Calculated properties

crystal; symmetry; functional; superconducting transition temperature from isotropic Eliashberg theory [K]
PdGaSi; No. 216; isotropic Eliashberg theory in PBEsol; 2.4
BaPt3Ge; No. 99; isotropic Eliashberg theory in PBEsol; 0.0